* terbium bismuth oxide TbBiO3 (R3c), temperature: 300: Boltzmann equation in the hybrid HSE06 mean lattice thermal conductivity at 300 K by the Boltzmann equation in HSE06 4.19 W/(m K), lattice thermal conductivity in its worst direction at 300 K by the Boltzmann equation in HSE06 3.80 W/(m K), ratio of the best direction's lattice thermal conductivity to the worst's at 300 K by the Boltzmann equation in HSE06 1.16, mean width of the phonons, as a share of their frequency, at 300 K by the Boltzmann equation in HSE06 2.92 %, share of the lattice thermal conductivity that is tunnelling between modes at 300 K by the Boltzmann equation in HSE06 5.91 %
* stannite CuZn2GaSe4, temperature: 300: Boltzmann equation in the hybrid HSE06 mean lattice thermal conductivity at 300 K by the Boltzmann equation in HSE06 8.48 W/(m K), lattice thermal conductivity in its worst direction at 300 K by the Boltzmann equation in HSE06 8.10 W/(m K), ratio of the best direction's lattice thermal conductivity to the worst's at 300 K by the Boltzmann equation in HSE06 1.14, mean width of the phonons, as a share of their frequency, at 300 K by the Boltzmann equation in HSE06 1.40 %, share of the lattice thermal conductivity that is tunnelling between modes at 300 K by the Boltzmann equation in HSE06 2.00 %
* ordered Mg0.5Cd0.5Se (Pna21), temperature: 300: Boltzmann equation in the hybrid HSE06 mean lattice thermal conductivity at 300 K by the Boltzmann equation in HSE06 5.26 W/(m K), lattice thermal conductivity in its worst direction at 300 K by the Boltzmann equation in HSE06 4.97 W/(m K), ratio of the best direction's lattice thermal conductivity to the worst's at 300 K by the Boltzmann equation in HSE06 1.16, mean width of the phonons, as a share of their frequency, at 300 K by the Boltzmann equation in HSE06 1.03 %, share of the lattice thermal conductivity that is tunnelling between modes at 300 K by the Boltzmann equation in HSE06 1.77 %
* CdInPSe (Pmn21), temperature: 300: Boltzmann equation in the hybrid HSE06 mean lattice thermal conductivity at 300 K by the Boltzmann equation in HSE06 9.23 W/(m K), lattice thermal conductivity in its worst direction at 300 K by the Boltzmann equation in HSE06 7.65 W/(m K), ratio of the best direction's lattice thermal conductivity to the worst's at 300 K by the Boltzmann equation in HSE06 1.41, mean width of the phonons, as a share of their frequency, at 300 K by the Boltzmann equation in HSE06 1.27 %, share of the lattice thermal conductivity that is tunnelling between modes at 300 K by the Boltzmann equation in HSE06 0.60 %
* ZnMnTe2 (P-4m2), temperature: 300: Boltzmann equation in the hybrid HSE06 (remark: without scattering by spins) mean lattice thermal conductivity at 300 K by the Boltzmann equation in HSE06 11.16 W/(m K), lattice thermal conductivity in its worst direction at 300 K by the Boltzmann equation in HSE06 10.60 W/(m K), ratio of the best direction's lattice thermal conductivity to the worst's at 300 K by the Boltzmann equation in HSE06 1.08
* magnesium indium sulfide Mg2In2S5 (P-3m1), temperature: 300: Boltzmann equation in the hybrid HSE06+D3 mean lattice thermal conductivity at 300 K by the Boltzmann equation in HSE06 6.87 W/(m K), lattice thermal conductivity in its worst direction at 300 K by the Boltzmann equation in HSE06 1.84 W/(m K), ratio of the best direction's lattice thermal conductivity to the worst's at 300 K by the Boltzmann equation in HSE06 5.10, mean width of the phonons, as a share of their frequency, at 300 K by the Boltzmann equation in HSE06 2.14 %, share of the lattice thermal conductivity that is tunnelling between modes at 300 K by the Boltzmann equation in HSE06 2.66 %
* ZrOTe (P4/nmm), temperature: 300: Boltzmann equation in the hybrid HSE06+D3 (remark: relaxed again to a c axis 8% shorter than its try's) mean lattice thermal conductivity at 300 K by the Boltzmann equation in HSE06 11.32 W/(m K), lattice thermal conductivity in its worst direction at 300 K by the Boltzmann equation in HSE06 2.81 W/(m K), ratio of the best direction's lattice thermal conductivity to the worst's at 300 K by the Boltzmann equation in HSE06 5.55, mean width of the phonons, as a share of their frequency, at 300 K by the Boltzmann equation in HSE06 1.26 %, share of the lattice thermal conductivity that is tunnelling between modes at 300 K by the Boltzmann equation in HSE06 0.93 %
* BaLa2ZnO5 (I4/mcm), temperature: 300: Boltzmann equation in the hybrid HSE06 mean lattice thermal conductivity at 300 K by the Boltzmann equation in HSE06 2.10 W/(m K), lattice thermal conductivity in its worst direction at 300 K by the Boltzmann equation in HSE06 2.02 W/(m K), ratio of the best direction's lattice thermal conductivity to the worst's at 300 K by the Boltzmann equation in HSE06 1.13, mean width of the phonons, as a share of their frequency, at 300 K by the Boltzmann equation in HSE06 4.26 %, share of the lattice thermal conductivity that is tunnelling between modes at 300 K by the Boltzmann equation in HSE06 23.71 %
* ordered Mg0.5Zn0.5S (P-4m2), temperature: 300: Boltzmann equation in the hybrid HSE06 mean lattice thermal conductivity at 300 K by the Boltzmann equation in HSE06 17.45 W/(m K), lattice thermal conductivity in its worst direction at 300 K by the Boltzmann equation in HSE06 14.93 W/(m K), ratio of the best direction's lattice thermal conductivity to the worst's at 300 K by the Boltzmann equation in HSE06 1.25, mean width of the phonons, as a share of their frequency, at 300 K by the Boltzmann equation in HSE06 0.94 %, share of the lattice thermal conductivity that is tunnelling between modes at 300 K by the Boltzmann equation in HSE06 0.53 %
* indium tin telluride InSnTe (R-3m), temperature: 300: Boltzmann equation in the hybrid HSE06+D3 mean lattice thermal conductivity at 300 K by the Boltzmann equation in HSE06 4.81 W/(m K), lattice thermal conductivity in its worst direction at 300 K by the Boltzmann equation in HSE06 1.74 W/(m K), ratio of the best direction's lattice thermal conductivity to the worst's at 300 K by the Boltzmann equation in HSE06 3.64, mean width of the phonons, as a share of their frequency, at 300 K by the Boltzmann equation in HSE06 1.16 %, share of the lattice thermal conductivity that is tunnelling between modes at 300 K by the Boltzmann equation in HSE06 0.77 %
* Ga2SiTe (I-42d), temperature: 300: Boltzmann equation in the hybrid HSE06 mean lattice thermal conductivity at 300 K by the Boltzmann equation in HSE06 11.18 W/(m K), lattice thermal conductivity in its worst direction at 300 K by the Boltzmann equation in HSE06 10.17 W/(m K), ratio of the best direction's lattice thermal conductivity to the worst's at 300 K by the Boltzmann equation in HSE06 1.15, mean width of the phonons, as a share of their frequency, at 300 K by the Boltzmann equation in HSE06 0.61 %, share of the lattice thermal conductivity that is tunnelling between modes at 300 K by the Boltzmann equation in HSE06 1.03 %
* yttrium vanadium oxide YVO4 (I41/amd), temperature: 300: Boltzmann equation in the hybrid HSE06 mean lattice thermal conductivity at 300 K by the Boltzmann equation in HSE06 8.93 W/(m K), lattice thermal conductivity in its worst direction at 300 K by the Boltzmann equation in HSE06 7.70 W/(m K), ratio of the best direction's lattice thermal conductivity to the worst's at 300 K by the Boltzmann equation in HSE06 1.48, mean width of the phonons, as a share of their frequency, at 300 K by the Boltzmann equation in HSE06 1.90 %, share of the lattice thermal conductivity that is tunnelling between modes at 300 K by the Boltzmann equation in HSE06 5.00 % [expt.: thermal conductivity = 7 W/(m K) (single crystal, along a, undoped, approximate literature average)]
* yttrium cobalt oxide Y3CoO6 (Cmc21), temperature: 300: Boltzmann equation in the hybrid HSE06 (remark: without scattering by spins) mean lattice thermal conductivity at 300 K by the Boltzmann equation in HSE06 3.72 W/(m K), lattice thermal conductivity in its worst direction at 300 K by the Boltzmann equation in HSE06 2.69 W/(m K), ratio of the best direction's lattice thermal conductivity to the worst's at 300 K by the Boltzmann equation in HSE06 1.89
* Cr2SnSeO8 (Cmmm), temperature: 300: Boltzmann equation in the hybrid HSE06 (remark: without scattering by spins) mean lattice thermal conductivity at 300 K by the Boltzmann equation in HSE06 31.21 W/(m K), lattice thermal conductivity in its worst direction at 300 K by the Boltzmann equation in HSE06 20.06 W/(m K), ratio of the best direction's lattice thermal conductivity to the worst's at 300 K by the Boltzmann equation in HSE06 2.06
* erbium silver telluride ErAgTe2 (P-421m), temperature: 300: Boltzmann equation in the hybrid HSE06 mean lattice thermal conductivity at 300 K by the Boltzmann equation in HSE06 1.23 W/(m K), lattice thermal conductivity in its worst direction at 300 K by the Boltzmann equation in HSE06 1.22 W/(m K), ratio of the best direction's lattice thermal conductivity to the worst's at 300 K by the Boltzmann equation in HSE06 1.01, mean width of the phonons, as a share of their frequency, at 300 K by the Boltzmann equation in HSE06 4.70 %, share of the lattice thermal conductivity that is tunnelling between modes at 300 K by the Boltzmann equation in HSE06 12.00 %
* tetragonal Sr2NiMoO6, temperature: 300: Boltzmann equation in the hybrid HSE06 (remark: without scattering by spins) mean lattice thermal conductivity at 300 K by the Boltzmann equation in HSE06 2.36 W/(m K), lattice thermal conductivity in its worst direction at 300 K by the Boltzmann equation in HSE06 2.27 W/(m K), ratio of the best direction's lattice thermal conductivity to the worst's at 300 K by the Boltzmann equation in HSE06 1.12
* HgFe2O4 (Fd-3m), temperature: 300: Boltzmann equation in the hybrid HSE06 (remark: without scattering by spins) mean lattice thermal conductivity at 300 K by the Boltzmann equation in HSE06 3.86 W/(m K), lattice thermal conductivity in its worst direction at 300 K by the Boltzmann equation in HSE06 3.86 W/(m K), ratio of the best direction's lattice thermal conductivity to the worst's at 300 K by the Boltzmann equation in HSE06 1.00
* BaGa2O4 (P21/m), temperature: 300: Boltzmann equation in the hybrid HSE06 mean lattice thermal conductivity at 300 K by the Boltzmann equation in HSE06 5.45 W/(m K), lattice thermal conductivity in its worst direction at 300 K by the Boltzmann equation in HSE06 3.37 W/(m K), ratio of the best direction's lattice thermal conductivity to the worst's at 300 K by the Boltzmann equation in HSE06 2.19, mean width of the phonons, as a share of their frequency, at 300 K by the Boltzmann equation in HSE06 3.33 %, share of the lattice thermal conductivity that is tunnelling between modes at 300 K by the Boltzmann equation in HSE06 8.79 %
* rhombohedral Sb2Te3 (R-3m), temperature: 300: Boltzmann equation in the hybrid HSE06+D3 (remark: relaxed again to a volume 8% smaller than its try's) mean lattice thermal conductivity at 300 K by the Boltzmann equation in HSE06 2.03 W/(m K), lattice thermal conductivity in its worst direction at 300 K by the Boltzmann equation in HSE06 1.33 W/(m K), ratio of the best direction's lattice thermal conductivity to the worst's at 300 K by the Boltzmann equation in HSE06 1.79, mean width of the phonons, as a share of their frequency, at 300 K by the Boltzmann equation in HSE06 2.52 %, share of the lattice thermal conductivity that is tunnelling between modes at 300 K by the Boltzmann equation in HSE06 7.52 % [expt.: thermal conductivity = 0.024 W/(cm K) (298 K, lattice part)]
* HgZnGe2As4 (I-4), temperature: 300: Boltzmann equation in the hybrid HSE06+D3 mean lattice thermal conductivity at 300 K by the Boltzmann equation in HSE06 6.00 W/(m K), lattice thermal conductivity in its worst direction at 300 K by the Boltzmann equation in HSE06 5.35 W/(m K), ratio of the best direction's lattice thermal conductivity to the worst's at 300 K by the Boltzmann equation in HSE06 1.18, mean width of the phonons, as a share of their frequency, at 300 K by the Boltzmann equation in HSE06 1.22 %, share of the lattice thermal conductivity that is tunnelling between modes at 300 K by the Boltzmann equation in HSE06 1.41 %
* VB2O4 (C2/c), temperature: 300: Boltzmann equation in the hybrid HSE06 (remark: without scattering by spins) mean lattice thermal conductivity at 300 K by the Boltzmann equation in HSE06 40.66 W/(m K), lattice thermal conductivity in its worst direction at 300 K by the Boltzmann equation in HSE06 34.10 W/(m K), ratio of the best direction's lattice thermal conductivity to the worst's at 300 K by the Boltzmann equation in HSE06 1.45
* Ca3MnO4 (R-3m), temperature: 300: Boltzmann equation in the hybrid HSE06 (remark: without scattering by spins) mean lattice thermal conductivity at 300 K by the Boltzmann equation in HSE06 5.77 W/(m K), lattice thermal conductivity in HSE06 at 300 K in the worst direction 4.28 W/(m K), ratio of the best direction's lattice thermal conductivity to the worst's at 300 K by the Boltzmann equation in HSE06 1.52
* chalcopyrite CuGaSe2 (I-42d), temperature: 300: Boltzmann equation in the hybrid HSE06 mean lattice thermal conductivity at 300 K by the Boltzmann equation in HSE06 7.04 W/(m K), lattice thermal conductivity in its worst direction at 300 K by the Boltzmann equation in HSE06 6.66 W/(m K), ratio of the best direction's lattice thermal conductivity to the worst's at 300 K by the Boltzmann equation in HSE06 1.17, mean width of the phonons, as a share of their frequency, at 300 K by the Boltzmann equation in HSE06 1.77 %
* chalcopyrite ZnGeP2 (I-42d), temperature: 300: Boltzmann equation in the hybrid HSE06 mean lattice thermal conductivity at 300 K by the Boltzmann equation in HSE06 40.89 W/(m K), lattice thermal conductivity in its worst direction at 300 K by the Boltzmann equation in HSE06 40.29 W/(m K), ratio of the best direction's lattice thermal conductivity to the worst's at 300 K by the Boltzmann equation in HSE06 1.04, mean width of the phonons, as a share of their frequency, at 300 K by the Boltzmann equation in HSE06 0.73 %, share of the lattice thermal conductivity that is tunnelling between modes at 300 K by the Boltzmann equation in HSE06 0.45 % [expt.: thermal conductivity = 36 W/(m K) (chalcopyrite, single crystal)]